formula, system, theory, remark, harm. freq. [cm^-1]
"β-Si3N4(0001) (NH2: 6.0 nm⁻², NH: 6.0 nm⁻²)", "band of the antisymmetric Hf-N stretch of NH2 bonded to Hf (mixed with the motion of the slab's own bonds; the higher in wavenumber of 2 such; one mode per cell) at the reacting site after the step N-H* + N-Hf(NH2)3* → (N)2Hf(NH2)2* + NH3 (earlier: HfCl4 binds at N-H and loses Cl as HCl, then NH3 replaces the grafted group's Cl with NH2, releasing HCl (three times)), cell covering 1.5 square nanometres", r2SCAN+rVV10, "such values missed their lab check in r2SCAN+rVV10; the product may have lower forms; less sure, as it couples to atoms that were held", 557